wurtzite GaN [P63mc], Ge on Ga's site next to a vacancy of Ga, charge -1, spin 1/2, about Cs symmetry, nucleus: Ga with 4 N at 1.95 to 1.96 Å, 2.94 Å from the atom with the most spin; r2SCAN on HSE06 geometries (remark: the isotropic part lacks core polarization; in a test radical the isotropic part was over 25% off the all-electron value); isotropic hf interaction constant a of ⁶⁹Ga: -7.05 MHz; b(⁶⁹Ga) (axial hf term, A∥ = a + 2b): 0.20 MHz